The (101) surface of Mn2Co4Ga2C (space group I4/mmm) (12.6 Å film) was studied in HSE06 (remark: doubtful: it includes the strain energy of another functional's geometry), where its surface energy equals 1.30 J/m².

Within r2SCAN, an aluminum dopant on a bismuth site in bismuth oxyselenide (space group I4/mmm) (1 out of 10) is found to have a lattice constant a of 3.872 Å, a lattice constant c of 12.33 Å, a mean distance from the doped site to its 4 nearest neighbours of 1.831 Å and a change in volume per atom of -0.688 %.

Within HSE06, Er substituting for Gd in hexagonal Gd2O3 (space group P-3m1) (1 in 12) (remark: doubtful) is found to have a calculated widest gap near the Fermi level of 5.345 eV. As measured, undoped Gd2O3 (Ia-3) has a band gap of 5.3 eV (approximate).

Within r2SCAN, In7P4As3 (space group Cm) is found to have a lattice constant a of 18.47 Å, a lattice constant b of 4.237 Å, a lattice constant c of 10.38 Å and a β of the conventional cell of 112.0 °.

Within PET-OMAD-S (machine-learned potential), ScAg2Zn (space group P4mm) is found to have a bulk modulus of 93 GPa.

Within r2SCAN, substitutional Ru on the Co site (RuCo) in TiCo2Ga (space group Fm-3m) (1 out of 16) (remark: doubtful) is found to have a density of states within about 0.4 eV of the Fermi level of 0.341 states/eV per atom, a spin polarisation near the Fermi level of 56.67 %, a net spin moment of the cell of 7.047 μB and a largest spin moment on one atom of 1.074 μB.

Within PBEsol, MgCo5Ga4(101) surface (space group P4/mmm) (11.2 Å thick) is found to have a work function of 4.07 eV.

TiIrCoSi(110) surface (space group F-43m) (10.4 Å thick) was studied in SevenNet-0 (machine-learned potential) (remark: not the ground state), where its surface energy equals 1.12 J/m².

Zr3NbN4 (space group R-3m) was studied in HSE06, where its density of states within about 0.4 eV of the Fermi level equals 0.310 states/eV per atom.

Within r2SCAN, the (11-20) surface plane of tungsten dinitride (WN2) (space group P6_422) (6.8 Å thick) is found to have a mean distance to the nearest neighbour of 1.772 Å, a distance between the film's outermost nuclei of 6.271 Å and a shortest distance between two atoms of 1.726 Å.

Substitutional S on the O site (SO) in K2H2MnOF5 (space group P2_1/m) (1 out of 4) was studied in PBEsol (remark: not the ground state), where its net spin moment of the cell equals 16 μB and its largest spin moment on one atom equals 3.329 μB.

A neutral Co vacancy (VCo) in CaCo2As2 (space group I4/mmm) (25-atom host supercell) was studied in PBEsol, where its density of states within about 0.4 eV of the Fermi level equals 0.693 states/eV per atom, its spin polarisation near the Fermi level equals 5.21 %, its net spin moment of the cell equals 4.364 μB and its largest spin moment on one atom equals 0.646 μB.

Within PBEsol, Nb3VCr2Co2 (space group I4mm) is found to have a density of states within about 0.4 eV of the Fermi level of 1.035 states/eV per atom, a shear modulus (Hill average) of 56.18 GPa, a Young's modulus (Hill average) of 155.7 GPa, a highest zone-centre vibration of the computed cell of 296.8 cm⁻¹, an energy of mixing from V2CrCo and Nb2CrCo in the P4/mmm structure of 25.94 meV/atom and a Poisson's ratio (Hill average) of 0.386.

Within rVV10, a neutral Se vacancy (VSe) (3-fold site) in tin sesquiselenide (Sn2Se3) (space group R-3m) (Sn-rich limit, 35-atom supercell) is found to have a formation energy of 0.25 eV.

Sn5BiSe6(010) surface (space group C2/m) (18.6 Å thick) was studied in r2SCAN, where its density of states within about 0.2 eV of the Fermi level equals 0.277 states/eV per atom.

Within vdW-DF3-opt2, a (0001)-cut slab of Mg2CuAl (around 13 Å in thickness, indices relative to the ordered structure's axes, outermost Mg exchanged for Zn) is found to have a work function of 4.29 eV.

Hf substituting for Zr (site 1 of 2) in Zr4C2SbS (space group P-6m2) (1 in 16) was studied in HSE06, where its substitution energy equals 0.16 eV.

The (010) surface of CdHg4SSe4 (space group Imm2) (4.3 Å film) was studied in HSE12s, where its calculated smallest direct gap equals 1.964 eV.

Substitutional Ti on the vanadium site (Ti_V) in 211 MAX phase vanadium aluminium carbide (1 out of 16) was studied in r²SCAN+SOC, where its density of states within about 0.4 eV of the Fermi level equals 0.513 states/eV per atom.

CsLiHgF6 (space group P312) was studied in HSE12s (remark: doubtful: the cells may differ in a second way, such as a distortion that only some of them made, so their differences needn't come from the stated change), where its density of states within about 0.4 eV of the Fermi level equals 0.590 states/eV per atom.

Within PET-OMat-S (machine-learned potential), Sc6SiGe2Br6 (space group C2/m) (remark: doubtful: it includes the strain energy of another functional's geometry) is found to have a formation energy of -1.40 eV per atom.

Within vdW-DF-cx, a (100)-cut slab of Sc2Ni6Si (around 8 Å in thickness, indices relative to the ordered structure's axes, outermost Ni exchanged for Co) is found to have a density of states within about 0.2 eV of the Fermi level of 1.058 states/eV per atom, a spin polarisation near the Fermi level of -43.07 % and a largest spin moment on one atom of 0.844 μB.

Within PET-OMat-S (machine-learned potential), Ga8Al2AsPSb8 (space group Cm) is found to have a formation energy of -0.16 eV per atom.

Substitutional Al on the Zn site (AlZn) in La2Zn2In3 (space group P2_1/m) (1 out of 8) was studied in r2SCAN, where its lattice constant a equals 4.747 Å, its lattice constant b equals 7.437 Å, its lattice constant c equals 10.47 Å, its mean distance from the doped site to its 5 nearest neighbours equals 2.834 Å and its change in volume per atom equals 0.208 %.